Computed values

Within r2SCAN, CsV3O6(TeO3)2 in P6_3, #173 is found to have a hole mass (in the ab plane) of 3.7 m_e. Within HSE06, ordered Mg0.5Cd0.5O in I-42d, #122 is found to have a calculated band gap of 2.65 eV.